First-principles data

Within LDA (VWN), rock-salt tantalum carbide [Fm3̄m] (6 GPa) is found to have a DOS near E_F (about ±0.2 eV) of 0.306 states/eV per atom and an average Fermi velocity of 9.814 10⁵ m/s.

Within PET-OMAD-S (machine-learned potential), Hg₄Te₃S [P4̄3m] is found to have a highest zone-center phonon frequency of the computed cell of 218.8 cm⁻¹ and a ΔE_mix vs. F4̄3m HgTe and F4̄3m HgS of 16.46 meV atom⁻¹.

Within GGA-PBEsol, Ca₂SeO [P4/mmm] is found to have a cell volume per atom of 20.2 Å³/atom.

Within DFT-LDA, NbTa2C3 [P-3m1] (on the lattice of HfTa2C3) is found to have a DOS near E_F (about ±0.2 eV) of 0.334 states/eV per atom.